Simulation summary

Ag7V8O24 in P2
functional: r2SCAN
density: 4.52 g/cm³
energy above competing phases: 21 meV/atom
cohesive energy: 5.09 eV/atom
states at Fermi level: 0.26 per eV per atom

monoclinic Ba<sub>3</sub>SiO<sub>4</sub>(O<sub>2</sub>) in C2/c
functional: HSE06
calculated band gap: 5.51 eV

monoclinic Mg<sub>2</sub>C<sub>3</sub> in C2/m
functional: DD-RSH-CAM
calculated band gap: 2.62 eV

Rh2RuS4 in C2/m, (13-1) surface
functional: r²SCAN+rVV10
work function: 5.18 eV

orthorhombic LaHoSiO<sub>4</sub>Te in Pbcm
functional: DD-r²SCANH
remark: 4f levels left out
excess of the least direct gap over the band gap by DD-r2SCANH: 0.04 eV

(11-22)-oriented trigonal BiGeSbO<sub>6</sub> surface in P312
functional: r2SCAN
surface energy: 0.92 J/m²

monoclinic ScSbO<sub>4</sub> in P2/c
functional: r²SCAN+rVV10
mean electron effective mass: 0.48 electron masses

(210)-oriented cubic HfCo<sub>5</sub> surface in F-43m
functional: r2SCAN
surface energy: 2.48 J/m²

La2ZnO2Te2 in P42/nmc, neutral Zn vacancy, Zn-rich
functional: r2SCAN
formation energy: 2.41 eV

tetragonal Ta<sub>4</sub>BeSi<sub>3</sub>As<sub>4</sub> in P-42m
functional: r²SCAN, quasi-harmonic to first order
mean linear thermal expansion at 300 K by r2SCAN: 7.3 10⁻⁶/K
mean linear thermal expansion from 300 to 1000 K by r2SCAN: 8.0 10⁻⁶/K
mean Grüneisen parameter at 300 K by r2SCAN: 1.53
thermal pressure coefficient at 300 K by r2SCAN: 3.59 MPa/K
thermal expansion along a at 300 K by r2SCAN: 7.6 10⁻⁶/K
thermal expansion along b at 300 K by r2SCAN: 7.6 10⁻⁶/K

monoclinic Sr<sub>2</sub>ZrTaO<sub>6</sub> in P2<sub>1</sub>/c
functional: r2SCAN
density: 6.69 g/cm³
energy above competing phases: 44 meV/atom
cohesive energy: 6.78 eV/atom
states at Fermi level: 0.22 per eV per atom

beta-PdBi
functional: r2SCAN
net magnetic moment: 0.00 μB per atom

triclinic Zn<sub>2</sub>Ga<sub>2</sub>S<sub>5</sub> in P1
functional: r2SCAN
formation energy: -0.88 eV per atom

orthorhombic V<sub>3</sub>B<sub>4</sub> in Immm, face: (0 1 5), rich: B
functional: r2SCAN
surface energy of the lowest termination of (015) at the B-rich limit: 3.21 J/m²

Ga4Al2SbAs5 in P3m1
functional: r²SCAN+rVV10
formation energy: -0.42 eV per atom

tetragonal CdZn<sub>2</sub>Sn<sub>3</sub>N<sub>6</sub> in I-4
functional: r²SCAN+rVV10
formation energy: -0.06 eV per atom

hexagonal Nb<sub>5</sub>Ge<sub>3</sub>C in P6<sub>3</sub>/mcm
functional: r²SCAN+rVV10
density: 8.42 g/cm³
energy above competing phases: -12 meV/atom
cohesive energy: 6.61 eV/atom
states at Fermi level: 0.39 per eV per atom

ZnAl<sub>2</sub>O<sub>4</sub> spinel
functional: an optimally tuned hybrid with spin-orbit coupling
calculated band gap: 7.53 eV

tetragonal Ti<sub>3</sub>CoNi<sub>2</sub>Pt<sub>6</sub> in P4/mmm
functional: r2SCAN
bulk modulus: 238 GPa

(110)-oriented monoclinic YThSi<sub>2</sub> surface in P2<sub>1</sub>/m
functional: r2SCAN
work function: 3.11 eV

(0001)-oriented rhombohedral MgZrO<sub>3</sub> surface in R-3
functional: r2SCAN
ionization potential: 6.12 eV

monoclinic KLa<sub>4</sub>Zn<sub>2</sub>GeAsO<sub>5</sub> in P2<sub>1</sub>/m
functional: HSE06
calculated band gap: 1.04 eV

TaPt5Al in P4/mmm
functional: r2SCAN
formation energy: -0.83 eV per atom

monoclinic ordered Cd<sub>0.5</sub>Zn<sub>0.5</sub>S in P2/m
functional: r²SCAN+rVV10
volume: 22.6 Å³ per atom

tetragonal Zr<sub>2</sub>Sn<sub>5</sub>Te<sub>2</sub> in I4/mmm
functional: r2SCAN
volume: 26.7 Å³ per atom

RuAsP3 in P1
functional: r²SCAN+rVV10
formation energy: -0.44 eV per atom

cubic RbBaZrNbO<sub>6</sub> in F-43m
functional: LDA
formation energy: -3.26 eV per atom

monoclinic Cu<sub>2</sub>ReBr<sub>6</sub> in P2<sub>1</sub>/c
functional: r²SCAN+rVV10
shear modulus: 17 GPa
Young's modulus: 44 GPa

(21-30)-oriented hexagonal CaS surface in P6<sub>3</sub>/mmc
functional: r2SCAN
surface energy: 0.90 J/m²

cubic BaTi<sub>2</sub>Al<sub>20</sub> in Fd-3m
functional: r2SCAN
formation energy: -0.17 eV per atom

(100)-oriented cubic Ca<sub>26</sub>GeS<sub>27</sub> surface in Fm-3m
functional: r2SCAN
ionization potential: 4.67 eV

tetragonal NiNb<sub>2</sub>O<sub>6</sub> in P4<sub>2</sub>/mnm
functional: r2SCAN
formation energy: -2.52 eV per atom